{"formula": "water-solvated [Ru(OH)3(H2O)3] complex", "case": "octahedral, one unpaired electron", "xc": "ωB97M-V/SMD//B3LYP-D4 with no outer waters", "lowest Wiberg bond order from Ru to hydroxide": 0.49, "highest Wiberg bond order from Ru to hydroxide": 0.66, "lowest Wiberg bond order from Ru to water": 0.23, "highest Wiberg bond order from Ru to water": 0.24}